Relaxed structures from a DFT study of Ta substituting for Al at the Σ11 (113)[1-10] symmetric tilt grain boundary in L12 Al3Sc

They can include metastable forms and reference structures, such as a clean host or a free molecule. Learned potentials proposed many of the starting structures, and made any amorphous part.

A slab (Al131Sc44Ta), relaxed in r2SCAN with the first 24 atoms held:
176
Lattice="11.5587 0 0 -2.8897 9.5839 0 0 0 39.16" pbc="T T F"
Sc -1.445 7.403 18.724
Sc 4.334 7.403 18.724
Al -0.007 2.579 18.839
Al 2.896 2.579 18.839
Al 5.773 2.579 18.839
Al 8.675 2.579 18.839
Al 1.444 7.412 18.81
Al 7.224 7.412 18.81
Al 4.334 4.71 20.189
Al 10.114 4.71 20.189
Sc 1.444 4.84 20.193
Sc 7.224 4.84 20.193
Al 0.034 9.574 20.193
Al 2.855 9.574 20.193
Al 5.814 9.574 20.193
Al 8.635 9.574 20.193
Al -0.008 2.581 21.546
Al 2.897 2.581 21.546
Al 5.772 2.581 21.546
Al 8.677 2.581 21.546
Al 1.444 7.412 21.581
Al 7.224 7.412 21.581
Sc -1.445 7.401 21.663
Sc 4.334 7.401 21.663
Sc 1.433 4.754 6.481
Ta 4.334 4.807 6.516
Sc 7.234 4.759 6.48
Al -1.448 4.98 6.57
Al 0.084 9.486 6.56
Al 2.836 9.506 6.571
Al 5.836 9.582 6.57
Al 8.592 9.56 6.558
Al 1.459 2.101 7.527
Al 7.215 2.114 7.561
Al 2.941 6.912 7.588
Al 5.726 6.933 7.562
Al 8.652 6.998 7.646
Sc 4.335 2.156 7.708
Sc 10.118 2.251 7.653
Al 0.019 6.976 7.67
Al 0.008 4.371 8.938
Al 2.941 4.37 8.879
Al 5.732 4.376 8.876
Al 8.659 4.375 8.938
Sc -1.439 9.14 8.982
Al 1.453 9.12 8.988
Sc 4.332 9.13 8.99
Al 7.219 9.148 8.96
Al 0.007 1.76 10.149
Al 8.66 1.764 10.147
Al -1.444 6.517 10.131
Al 4.335 6.507 10.11
Al 2.882 1.763 10.162
Al 5.795 1.767 10.161
Sc 1.46 6.513 10.221
Sc 7.21 6.529 10.208
Al 1.448 3.928 11.43
Sc 4.336 3.932 11.43
Al 7.222 3.932 11.422
Sc 10.114 3.928 11.42
Al -0.004 8.703 11.427
Al 2.897 8.706 11.431
Al 5.776 8.712 11.425
Al 8.674 8.71 11.421
Sc 1.445 1.319 12.641
Al 4.336 1.312 12.646
Sc 7.225 1.32 12.641
Al 10.114 1.313 12.636
Al -0.006 6.097 12.664
Al 2.897 6.098 12.671
Al 5.775 6.101 12.667
Al 8.674 6.101 12.66
Al -0.004 3.489 13.893
Al 2.896 3.487 13.898
Al 5.776 3.488 13.896
Al 8.672 3.49 13.891
Al -1.446 8.283 13.893
Sc 1.445 8.284 13.886
Al 4.335 8.286 13.899
Sc 7.224 8.287 13.882
Al 0 0.884 15.117
Al 2.889 0.882 15.119
Al 5.782 0.883 15.122
Al 8.665 0.883 15.12
Al 1.446 5.668 15.141
Al 7.224 5.669 15.139
Sc -1.444 5.662 15.162
Sc 4.335 5.662 15.161
Al 0.003 7.849 16.342
Al 8.664 7.849 16.341
Al 2.888 7.851 16.343
Al 5.782 7.851 16.343
Sc 1.444 3.05 16.359
Al 4.335 3.051 16.387
Sc 7.225 3.052 16.36
Al 10.114 3.052 16.386
Sc 4.334 0.418 17.577
Sc 10.114 0.419 17.576
Al 1.445 0.47 17.634
Al 7.224 0.47 17.635
Al 0.009 5.195 17.641
Al 2.881 5.196 17.641
Al 5.788 5.196 17.64
Al 8.659 5.197 17.641
Al 0.009 5.197 22.746
Al 2.88 5.197 22.745
Al 5.789 5.197 22.746
Al 8.659 5.197 22.746
Sc 4.334 0.42 22.807
Sc 10.114 0.419 22.807
Al 1.445 0.47 22.754
Al 7.224 0.469 22.754
Sc 1.445 3.051 24.02
Al 4.335 3.053 24.006
Sc 7.224 3.051 24.02
Al 10.114 3.053 24.007
Al 2.888 7.854 24.05
Al 0.001 7.854 24.051
Al 5.78 7.854 24.05
Al 8.667 7.853 24.05
Sc -1.445 5.668 25.232
Al 1.445 5.673 25.228
Sc 4.335 5.668 25.232
Al 7.224 5.673 25.228
Al 0.004 0.879 25.263
Al 2.886 0.879 25.264
Al 5.783 0.879 25.263
Al 8.665 0.879 25.263
Al 0.005 3.493 26.49
Al 2.885 3.493 26.49
Al 5.784 3.493 26.49
Al 8.664 3.493 26.49
Al -1.445 8.278 26.523
Sc 1.445 8.29 26.511
Al 4.335 8.278 26.523
Sc 7.224 8.29 26.511
Sc 1.445 1.318 27.739
Al 4.334 1.319 27.719
Sc 7.224 1.318 27.739
Al 10.114 1.319 27.719
Al 0.007 6.089 27.718
Al 2.883 6.089 27.717
Al 5.787 6.089 27.718
Al 8.663 6.089 27.717
Sc 4.334 3.908 28.937
Sc 10.113 3.908 28.937
Al 1.444 3.902 29.03
Al 7.224 3.902 29.03
Al 0.012 8.73 29.003
Al 2.877 8.73 29.004
Al 5.792 8.73 29.003
Al 8.656 8.73 29.004
Al 0 1.753 30.218
Al 2.889 1.753 30.219
Al 5.779 1.753 30.218
Al 8.669 1.753 30.219
Al -1.445 6.541 30.157
Sc 1.445 6.509 30.168
Al 4.335 6.541 30.157
Sc 7.224 6.509 30.168
Al -0.025 4.38 31.531
Al 2.914 4.38 31.531
Al 5.754 4.38 31.531
Al 8.693 4.38 31.531
Sc -1.445 9.216 31.492
Sc 4.334 9.216 31.492
Al 1.445 9.074 31.6
Al 7.224 9.074 31.6
Al 1.445 2.37 32.603
Al 7.224 2.37 32.603
Al -0.083 6.943 32.563
Al 2.973 6.942 32.561
Al 5.696 6.943 32.563
Al 8.752 6.943 32.561
Sc 4.334 2.116 32.66
Sc 10.114 2.117 32.66

A slab (Al131Sc44Ta, net moment 3 μB), relaxed in r2SCAN with the first 24 atoms held:
176
Lattice="11.5587 0 0 -2.8897 9.5839 0 0 0 39.16" pbc="T T F"
Sc -1.445 7.403 18.724
Sc 4.334 7.403 18.724
Al -0.007 2.579 18.839
Al 2.896 2.579 18.839
Al 5.773 2.579 18.839
Al 8.675 2.579 18.839
Al 1.444 7.412 18.81
Al 7.224 7.412 18.81
Al 4.334 4.71 20.189
Al 10.114 4.71 20.189
Sc 1.444 4.84 20.193
Sc 7.224 4.84 20.193
Al 0.034 9.574 20.193
Al 2.855 9.574 20.193
Al 5.814 9.574 20.193
Al 8.635 9.574 20.193
Al -0.008 2.581 21.546
Al 2.897 2.581 21.546
Al 5.772 2.581 21.546
Al 8.677 2.581 21.546
Al 1.444 7.412 21.581
Al 7.224 7.412 21.581
Sc -1.445 7.401 21.663
Sc 4.334 7.401 21.663
Sc 1.421 4.764 6.458
Sc 7.247 4.773 6.457
Al 8.74 0.012 6.571
Ta 4.336 4.873 6.598
Al -1.447 4.992 6.559
Al 0.082 9.511 6.576
Al 2.821 9.546 6.574
Al 8.592 9.564 6.571
Al 1.447 2.115 7.547
Al 7.224 2.124 7.564
Al 2.868 6.973 7.592
Al 5.799 6.991 7.572
Sc 4.331 2.191 7.706
Sc 10.12 2.26 7.655
Al 0.008 6.99 7.669
Al 8.664 7.007 7.65
Al 0.003 4.377 8.934
Al 2.898 4.359 8.906
Al 5.775 4.362 8.902
Al 8.666 4.379 8.933
Sc -1.44 9.149 8.988
Al 1.449 9.125 8.989
Sc 4.333 9.13 8.977
Al 7.222 9.153 8.967
Al 8.661 1.765 10.147
Al -1.444 6.523 10.13
Al 4.335 6.504 10.096
Al 0.008 1.767 10.153
Al 2.878 1.767 10.167
Al 5.796 1.764 10.162
Sc 1.451 6.516 10.228
Sc 7.218 6.527 10.215
Al 1.445 3.927 11.431
Sc 4.336 3.932 11.43
Al 7.225 3.928 11.423
Sc 10.114 3.93 11.42
Al -0.004 8.708 11.429
Al 2.898 8.706 11.426
Al 5.775 8.712 11.421
Al 8.673 8.714 11.423
Sc 1.444 1.32 12.644
Al 4.336 1.315 12.647
Sc 7.226 1.317 12.641
Al 10.113 1.314 12.639
Al -0.006 6.097 12.668
Al 2.895 6.097 12.67
Al 5.777 6.099 12.666
Al 8.673 6.1 12.664
Al -0.006 3.489 13.895
Al 2.895 3.488 13.898
Al 5.777 3.488 13.895
Al 8.673 3.488 13.893
Al -1.446 8.284 13.895
Sc 1.446 8.285 13.884
Al 4.335 8.284 13.896
Sc 7.223 8.287 13.881
Al -0.001 0.883 15.118
Al 2.889 0.882 15.12
Al 5.782 0.882 15.121
Al 8.666 0.883 15.12
Al 1.446 5.669 15.142
Al 7.224 5.669 15.14
Sc -1.445 5.662 15.162
Sc 4.335 5.662 15.159
Al 0.003 7.849 16.342
Al 8.665 7.849 16.342
Al 2.887 7.85 16.343
Al 5.781 7.851 16.342
Sc 1.444 3.05 16.36
Al 4.335 3.052 16.387
Sc 7.225 3.051 16.36
Al 10.114 3.052 16.386
Sc 4.334 0.418 17.577
Sc 10.113 0.419 17.576
Al 1.445 0.47 17.633
Al 7.224 0.47 17.635
Al 0.009 5.196 17.641
Al 2.881 5.196 17.641
Al 5.788 5.196 17.639
Al 8.659 5.196 17.641
Al 0.009 5.197 22.746
Al 2.879 5.197 22.745
Al 5.789 5.197 22.746
Al 8.659 5.197 22.746
Sc 4.334 0.419 22.807
Sc 10.114 0.419 22.807
Al 1.445 0.469 22.754
Al 7.224 0.469 22.754
Sc 1.445 3.051 24.02
Al 4.335 3.053 24.006
Sc 7.224 3.051 24.02
Al 10.114 3.053 24.007
Al 0.001 7.854 24.051
Al 2.888 7.854 24.05
Al 5.78 7.854 24.05
Al 8.667 7.853 24.05
Sc -1.445 5.668 25.232
Al 1.445 5.673 25.228
Sc 4.335 5.668 25.232
Al 7.224 5.673 25.229
Al 0.004 0.879 25.263
Al 2.886 0.879 25.264
Al 5.783 0.879 25.263
Al 8.665 0.879 25.263
Al 0.005 3.493 26.49
Al 2.885 3.493 26.49
Al 5.784 3.493 26.49
Al 8.664 3.493 26.49
Al -1.445 8.278 26.523
Sc 1.445 8.29 26.511
Al 4.335 8.278 26.523
Sc 7.224 8.29 26.511
Sc 1.445 1.318 27.739
Al 4.334 1.319 27.719
Sc 7.224 1.318 27.739
Al 10.114 1.319 27.719
Al 0.007 6.089 27.718
Al 2.883 6.088 27.717
Al 5.787 6.089 27.718
Al 8.663 6.088 27.718
Sc 4.334 3.908 28.937
Sc 10.113 3.908 28.937
Al 1.444 3.902 29.03
Al 7.224 3.902 29.03
Al 0.012 8.73 29.003
Al 2.877 8.73 29.004
Al 5.792 8.73 29.003
Al 8.656 8.73 29.004
Al 0 1.753 30.218
Al 2.889 1.752 30.219
Al 5.779 1.753 30.218
Al 8.669 1.752 30.219
Al -1.445 6.541 30.157
Sc 1.445 6.509 30.168
Al 4.335 6.54 30.157
Sc 7.224 6.509 30.168
Al -0.025 4.38 31.531
Al 2.914 4.38 31.531
Al 5.754 4.38 31.531
Al 8.693 4.38 31.531
Sc -1.445 9.215 31.492
Sc 4.334 9.215 31.492
Al 1.445 9.074 31.6
Al 7.224 9.074 31.601
Al 1.445 2.37 32.603
Al 7.224 2.37 32.603
Al -0.084 6.943 32.563
Al 2.973 6.942 32.561
Al 5.696 6.943 32.563
Al 8.752 6.942 32.561
Sc 4.334 2.116 32.66
Sc 10.114 2.116 32.66
